DFT results

Gd8Lu7ScO24 (P-1)
functional: DFT-r2SCAN
formation energy: -3.75 eV/atom

Zn2TeO5 (C2/c)
functional: DFT-r2SCAN
formation energy: -1.39 eV/atom